Simulation summary

zinc blende AlN doped with 16.7% Ga on the cation sites, no applied stress, one SQS realization with cell contents Al40Ga8N48 / HSE06 on r2SCAN+rVV10 geometries (remark: not checked against measurements) / energy above the wurtzite phase: 42.8 meV per formula unit
zinc blende Al0.75Sc0.25N doped with 16.7% Gd on the cation sites, no applied stress, one SQS realization with cell contents Al28Sc12Gd8N48 / r²SCAN (remark: not checked against measurements) / energy above the wurtzite phase: 114.7 meV per formula unit
layered hexagonal Al0.67Sc0.33N alloyed with Gd (12.5% of the cation sublattice), flat layers imposed, no applied stress, one SQS realization with cell contents Al26Sc16Gd6N48 / GGA-PBEsol (remark: not checked against measurements) / energy above the wurtzite phase: 78.1 meV per formula unit
rock salt GaN with In on 4.17% of the cation sites, stress-free, one quasi-random Ga46In2N48 cell / r2SCAN+rVV10 (remark: this method missed its lab check) / energy above the wurtzite phase: 876.2 meV per formula unit
Ca/Hf co-doped rocksalt AlN with 16.7% Ca and 16.7% Hf on the cation sites, no applied stress, one SQS realization with cell contents Al32Ca8Hf8N48 / HSE06 on r2SCAN+rVV10 geometries (remark: the same calculation in r2SCAN+rVV10 missed its lab check) / energy above the wurtzite phase: 227.6 meV per formula unit
layered hexagonal Al0.75Sc0.25N alloyed with In (16.7% of the cation sublattice), flat layers imposed, no applied stress, one SQS realization with cell contents Al28Sc12In8N48 / GGA-PBEsol (remark: not checked against measurements) / energy above the wurtzite phase: 141.8 meV per formula unit
zinc blende AlN with Mg on 16.7% of the cation sites and V on 8.33% of the cation sites, stress-free, one quasi-random Al36Mg8V4N48 cell / r2SCAN+rVV10 (remark: not checked against measurements; a structure has almost no gap, so the k-mesh may be too coarse) / energy above the wurtzite phase: 108.3 meV per formula unit
layered hexagonal (held flat) Al0.67Sc0.33N with Gd on 4.17% of the cation sites, stress-free, one quasi-random Al30Sc16Gd2N48 cell / r2SCAN+rVV10 (remark: not checked against measurements) / energy above the wurtzite phase: 96.7 meV per formula unit
AlN with dual cation substitution by Zn (12.5%) and Si (12.5%) in the layered-hexagonal (h-BN-type) phase, layers held planar, no applied stress, one SQS realization with cell contents Al36Zn6Si6N48 / r2SCAN+rVV10 (remark: not checked against measurements) / energy above the wurtzite phase: 288.2 meV per formula unit
Li/V co-doped rocksalt AlN with 16.7% Li and 16.7% V on the cation sites, no applied stress, one SQS realization with cell contents Al32Li8V8N48 / HSE06 on r2SCAN+rVV10 geometries (remark: the same calculation in r2SCAN+rVV10 missed its lab check; a structure wasn't relaxed in its final electronic state; a structure has almost no gap, so the k-mesh may be too coarse; sensitive to the k-mesh or electronic state) / energy above the wurtzite phase: 31.7 meV per formula unit
zinc blende GaN doped with 4.17% B on the cation sites, no applied stress, one SQS realization with cell contents Ga46B2N48 / DFT-LDA (remark: not checked against measurements) / energy above the wurtzite phase: 8.0 meV per formula unit
zinc blende Al0.75Sc0.25N with Ga on 8.33% of the cation sites, stress-free, one quasi-random Al32Sc12Ga4N48 cell / r2SCAN+rVV10 (remark: not checked against measurements) / energy above the wurtzite phase: 93.9 meV per formula unit
lutetium-doped Al0.83Sc0.17N, rocksalt phase, doping level 12.5% of cation sites, no applied stress, one SQS realization with cell contents Al34Sc8Lu6N48 / DFT-LDA (remark: the same calculation in r2SCAN+rVV10 missed its lab check) / energy above the wurtzite phase: 96.6 meV per formula unit
zinc blende GaN with In on 41.7% of the cation sites, stress-free, one quasi-random Ga28In20N48 cell / r2SCAN+rVV10 (remark: not checked against measurements) / energy above the wurtzite phase: 7.7 meV per formula unit
zinc blende GaN doped with 41.7% Sc on the cation sites, no applied stress, one SQS realization with cell contents Ga28Sc20N48 / r²SCAN (remark: not checked against measurements) / energy above the wurtzite phase: 94.9 meV per formula unit
GaN:Be,O (rock salt, Be cation fraction 2.08%, O anion fraction 2.08%), no applied stress, one SQS realization with cell contents Ga47BeN47O / HSE06 on r2SCAN+rVV10 geometries (remark: the same calculation in r2SCAN+rVV10 missed its lab check) / energy above the wurtzite phase: 939.7 meV per formula unit
zb-GaN:Ca,Ti with Ca on 8.33% and Ti on 8.33% of cation sites, no applied stress, one SQS realization with cell contents Ga40Ca4Ti4N48 / HSE06 on r2SCAN+rVV10 geometries (remark: not checked against measurements) / energy above the wurtzite phase: 18.1 meV per formula unit
layered hexagonal AlN alloyed with Cr (16.7% of the cation sublattice), flat layers imposed, no applied stress, one SQS realization with cell contents Al40Cr8N48 / r2SCAN+rVV10 (remark: not checked against measurements; an electronic state is unsure) / energy above the wurtzite phase: 92.8 meV per formula unit
zb-GaN:Mg,Zr with Mg on 16.7% and Zr on 16.7% of cation sites, no applied stress, one SQS realization with cell contents Ga32Mg8Zr8N48 / DFT-LDA (remark: not checked against measurements; sensitive to the k-mesh or electronic state) / energy above the wurtzite phase: 26.9 meV per formula unit
AlN with dual cation substitution by Ca (8.33%) and V (4.17%) in the layered-hexagonal (h-BN-type) phase, layers held planar, no applied stress, one SQS realization with cell contents Al42Ca4V2N48 / r²SCAN (remark: not checked against measurements) / energy above the wurtzite phase: 197.6 meV per formula unit
rock salt GaN with Zn on 8.33% of the cation sites and Si on 8.33% of the cation sites, stress-free, one quasi-random Ga40Zn4Si4N48 cell / HSE06 on r2SCAN+rVV10 geometries (remark: the same calculation in r2SCAN+rVV10 missed its lab check) / energy above the wurtzite phase: 894.7 meV per formula unit
zinc blende GaN with compensating vacancies on 2.08% of the cation sites and compensating vacancies on 2.08% of the N sites, stress-free, Ga47N47 cell / HSE06 on r2SCAN+rVV10 geometries (remark: not checked against measurements; a structure wasn't relaxed in its final electronic state; sensitive to the k-mesh or electronic state) / energy above the wurtzite phase: 29.4 meV per formula unit
layered hexagonal (held flat) AlN with Y on 41.7% of the cation sites, stress-free, one quasi-random Al28Y20N48 cell / r2SCAN+rVV10 (remark: not checked against measurements) / energy above the wurtzite phase: 157.2 meV per formula unit
nonpolar layered hexagonal AlN in which the layers are held flat and indium substitutes for 25% of the cations by filling neighboring basal layers in sequence, Al36In12N48 cell at its equilibrium lattice parameters / DFT-LDA (remark: not checked against measurements) / energy above the wurtzite phase: 354.3 meV per formula unit